Ar diffusion along the coincidence interface between Ru (0001) and the Ti-terminated (111) face of TiN, 16:13 supercell match, relative rotation 13.9°, with the strain (0.3% and 0.3%) applied to TiN
functional: DFT-PBEsol
remark: the same calculation in r2SCAN missed its lab check; an idealized interface
energy of the substitutional Ar above the most stable state of Ar there: 0.00 eV
energy of the pair of substitutional Ar and a vacancy on Ru sites above the most stable state of Ar there: 0.03 eV